Computed values

TaFeLaBaO6 (No. 82), -2.4% uniaxial strain along [100], other dimensions held by HSE06 -> magnetization M 0.40 μB per atom
BaMnZnF6 (P312) by mBEEF -> magnetization M 0.56 μB per atom
C36H22Br3N10 (No. 2) by rVV10 -> magnetization M 0.00 μB per atom
Sn2CoCu4S7 (No. 5) by mBEEF (remark: not the ground state) -> magnetization M 0.21 μB per atom
Ni5Cu (P4/mmm) by r²SCAN -> magnetization M 0.56 μB per atom
PbCo2Mn (No. 225), on the lattice of MnCo2Sn by rSCAN -> magnetization M 1.32 μB per atom
GdVO4 (P4/nbm) by SCAN+rVV10 -> magnetization M 1.17 μB per atom
Hg2PdTi (No. 123) by MS-PBEl (remark: not the ground state) -> magnetization M 0.48 μB per atom
Ni4FeY (No. 216) by r²SCAN -> magnetization M 0.77 μB per atom [measured: Ni4FeY (P6/mmm): saturation moment per atom = 0.597 μB]
CsCl-type RhMn, spins up-up-down by LDA -> magnetization M 0.65 μB per atom
hcp nickel (No. 194), -1.5% uniaxial strain along [0001] by PBEsol -> magnetization M 0.63 μB per atom [measured: unstrained Ni (fcc, Fm-3m): saturation moment per atom = 0.6 μB]
InCoZrMg (No. 216), on the lattice of MgZrIrIn by r²SCAN (remark: doubtful) -> magnetization M 0.03 μB per atom